Relaxed structures from a DFT study of the step BH3(g) → BH2* + H* (at two bonded surface atoms (bare Ge and bare Ge)) on otherwise H-covered Si(110)

They can include metastable forms, forms that only their symmetry keeps from distorting, and reference structures, such as a clean host or a free molecule. Many lattices were held, and may come from another functional. Learned potentials proposed many of the starting structures, and made any amorphous part.

A slab (1 B, 2 Ge, 25 H and 58 Si atoms), relaxed in r2SCAN+rVV10 with the first 24 atoms held:
86
Lattice="11.5311 0 0 0 10.8716 0 0 0 22" pbc="T T F"
H 0 0.499 4.75
H 3.844 0.499 4.75
H 7.687 0.499 4.75
H 1.922 3.578 4.75
H 5.766 3.578 4.75
H 9.609 3.578 4.75
H 0 5.934 4.75
H 3.844 5.934 4.75
H 7.687 5.934 4.75
H 1.922 9.014 4.75
H 5.766 9.014 4.75
H 9.609 9.014 4.75
Si 0 1.359 5.967
Si 3.844 1.359 5.967
Si 7.687 1.359 5.967
Si 1.922 2.718 5.967
Si 5.766 2.718 5.967
Si 9.609 2.718 5.967
Si 0 6.795 5.967
Si 3.844 6.795 5.967
Si 7.687 6.795 5.967
Si 1.922 8.154 5.967
Si 5.766 8.154 5.967
Si 9.609 8.154 5.967
Si 3.844 0.001 7.882
Si 7.686 0.001 7.878
Si 1.924 4.075 7.879
Si 5.765 4.076 7.88
Si 9.61 4.076 7.877
Si 0.001 5.432 7.876
Si 3.845 5.434 7.878
Si 7.688 5.433 7.876
Si 1.923 9.516 7.876
Si 5.766 9.516 7.878
Si 9.608 9.518 7.875
Si 0.001 10.87 7.876
Si 0.002 1.356 9.793
Si 3.844 1.351 9.81
Si 7.689 1.357 9.799
Si 1.923 2.713 9.796
Si 5.764 2.711 9.797
Si 9.612 2.713 9.791
Si 3.845 6.8 9.79
Si 7.69 6.798 9.788
Si 11.527 6.803 9.783
Si 1.921 8.154 9.79
Si 5.769 8.155 9.794
Si 9.609 8.159 9.789
Si 0.008 0.003 11.715
Si 1.908 4.097 11.694
Si 5.759 4.091 11.697
Si 9.612 4.078 11.702
Si 3.836 5.441 11.705
Si 7.691 5.432 11.701
Si 11.523 5.452 11.699
Si 1.926 9.507 11.711
Si 5.781 9.498 11.726
Si 9.619 9.512 11.712
Si 3.859 10.846 11.721
Si 7.696 10.867 11.717
Si 7.73 1.348 13.632
Si 0.002 1.385 13.615
Si 9.616 2.718 13.613
Si 1.884 2.766 13.612
Si 0.003 6.805 13.619
Si 3.844 6.794 13.621
Si 7.702 6.784 13.614
Si 1.927 8.142 13.621
Si 5.779 8.114 13.624
Si 9.612 8.142 13.618
Ge 3.749 1.319 13.683
Ge 5.795 2.727 13.663
H 0.017 0.523 14.836
H 7.763 0.473 14.84
H 1.885 3.625 14.833
H 9.613 3.589 14.828
H 0.001 5.924 14.825
H 3.837 5.915 14.829
H 7.715 5.908 14.825
H 1.931 9.02 14.832
H 5.797 8.965 14.847
H 9.603 9.012 14.834
H 5.827 3.66 14.89
B 4.413 0.888 15.52
H 5.255 0.072 15.712
H 4.043 1.613 16.393

A slab (1 B, 2 Ge, 25 H and 58 Si atoms), relaxed in rev-vdW-DF2 with the first 24 atoms held:
86
Lattice="11.5311 0 0 0 10.8716 0 0 0 22" pbc="T T F"
H 0 0.499 4.75
H 3.844 0.499 4.75
H 7.687 0.499 4.75
H 1.922 3.578 4.75
H 5.766 3.578 4.75
H 9.609 3.578 4.75
H 0 5.934 4.75
H 3.844 5.934 4.75
H 7.687 5.934 4.75
H 1.922 9.014 4.75
H 5.766 9.014 4.75
H 9.609 9.014 4.75
Si 0 1.359 5.967
Si 3.844 1.359 5.967
Si 7.687 1.359 5.967
Si 1.922 2.718 5.967
Si 5.766 2.718 5.967
Si 9.609 2.718 5.967
Si 0 6.795 5.967
Si 3.844 6.795 5.967
Si 7.687 6.795 5.967
Si 1.922 8.154 5.967
Si 5.766 8.154 5.967
Si 9.609 8.154 5.967
Si 0 0.001 7.89
Si 3.844 0.004 7.896
Si 7.686 0.004 7.891
Si 1.924 4.072 7.892
Si 5.765 4.072 7.895
Si 9.61 4.074 7.89
Si 0.001 5.436 7.889
Si 3.845 5.438 7.891
Si 7.687 5.436 7.89
Si 1.923 9.512 7.889
Si 5.765 9.512 7.892
Si 9.607 9.514 7.888
Si 3.843 1.349 9.836
Si 0.001 1.354 9.818
Si 7.688 1.355 9.823
Si 1.922 2.716 9.821
Si 5.763 2.713 9.824
Si 9.611 2.716 9.816
Si 3.845 6.798 9.816
Si 7.688 6.794 9.816
Si 11.527 6.802 9.808
Si 1.921 8.156 9.815
Si 5.768 8.158 9.821
Si 9.608 8.161 9.815
Si 1.905 4.095 11.73
Si 5.754 4.082 11.741
Si 9.61 4.076 11.738
Si 3.834 5.445 11.744
Si 7.687 5.433 11.742
Si 11.521 5.458 11.736
Si 1.925 9.503 11.749
Si 9.618 9.509 11.75
Si 0.008 0.008 11.752
Si 7.696 0.001 11.754
Si 5.783 9.495 11.765
Si 3.859 10.849 11.761
Si 7.733 1.344 13.688
Si 11.529 1.383 13.669
Ge 5.791 2.73 13.739
Si 9.615 2.727 13.667
Si 1.878 2.776 13.667
Si 0.002 6.802 13.674
Si 3.843 6.791 13.677
Si 7.702 6.779 13.671
Si 1.926 8.148 13.677
Si 5.779 8.118 13.68
Si 9.611 8.148 13.674
Ge 3.727 1.3 13.754
H 7.783 0.444 14.893
H 0.014 0.502 14.892
H 9.613 3.617 14.884
H 1.877 3.655 14.89
H -0.001 5.9 14.882
H 3.834 5.892 14.886
H 7.716 5.887 14.886
H 1.928 9.046 14.889
H 5.794 8.986 14.906
H 9.601 9.037 14.891
H 5.842 3.703 14.951
B 4.469 0.927 15.575
H 5.324 0.111 15.755
H 4.111 1.674 16.444

A slab (1 B, 2 Ge, 25 H and 58 Si atoms), relaxed in PBEsol with the first 24 atoms held:
86
Lattice="11.5311 0 0 0 10.8716 0 0 0 22" pbc="T T F"
H 0 0.499 4.75
H 3.844 0.499 4.75
H 7.687 0.499 4.75
H 1.922 3.578 4.75
H 5.766 3.578 4.75
H 9.609 3.578 4.75
H 0 5.934 4.75
H 3.844 5.934 4.75
H 7.687 5.934 4.75
H 1.922 9.014 4.75
H 5.766 9.014 4.75
H 9.609 9.014 4.75
Si 0 1.359 5.967
Si 3.844 1.359 5.967
Si 7.687 1.359 5.967
Si 1.922 2.718 5.967
Si 5.766 2.718 5.967
Si 9.609 2.718 5.967
Si 0 6.795 5.967
Si 3.844 6.795 5.967
Si 7.687 6.795 5.967
Si 1.922 8.154 5.967
Si 5.766 8.154 5.967
Si 9.609 8.154 5.967
Si 7.684 0.001 7.878
Si 1.923 4.078 7.878
Si 5.764 4.075 7.885
Si 9.607 4.078 7.877
Si 3.846 5.436 7.88
Si 7.685 5.435 7.881
Si 11.53 5.434 7.876
Si 1.923 9.513 7.877
Si 5.765 9.513 7.881
Si 9.602 9.513 7.878
Si 3.843 10.87 7.876
Si 11.528 10.867 7.877
Si 3.839 1.354 9.796
Si 7.687 1.357 9.798
Si 11.529 1.358 9.791
Si 1.918 2.715 9.792
Si 5.76 2.706 9.802
Si 9.608 2.717 9.791
Si 3.852 6.794 9.8
Si 7.677 6.785 9.806
Si 11.524 6.813 9.777
Si 1.926 8.151 9.791
Si 5.768 8.16 9.804
Si 9.597 8.155 9.796
Si 0.009 0.003 11.712
Si 7.699 0.007 11.722
Si 5.739 4.033 11.74
Si 1.9 4.111 11.682
Si 9.611 4.093 11.695
Si 3.842 5.432 11.719
Si 7.662 5.41 11.723
Si 11.518 5.467 11.692
Si 1.927 9.51 11.708
Si 5.782 9.507 11.737
Si 9.616 9.514 11.716
Si 3.859 10.859 11.708
Si 0.012 1.387 13.608
Si 7.783 1.36 13.639
Si 9.649 2.742 13.603
Si 1.875 2.794 13.605
Si 0 6.81 13.617
Si 3.84 6.798 13.627
Si 7.69 6.786 13.625
Si 1.924 8.148 13.62
Si 5.77 8.125 13.638
Si 9.604 8.141 13.62
Ge 3.665 1.276 13.703
Ge 5.841 2.72 13.771
H 0.027 0.527 14.846
H 7.886 0.46 14.84
H 1.875 3.648 14.846
H 9.649 3.616 14.832
H 0.003 5.913 14.829
H 1.926 9.035 14.84
H 9.593 9.018 14.847
H 5.964 3.822 14.851
H 3.829 5.916 14.85
H 7.706 5.915 14.856
H 5.774 8.997 14.866
B 4.783 1.188 15.316
H 5.62 0.332 15.425
H 4.491 1.945 16.205
